DFT results

KCdAsO4 (R-3) was studied in hybrid DFT (HSE06), where its computed bandgap equals 4.14 eV.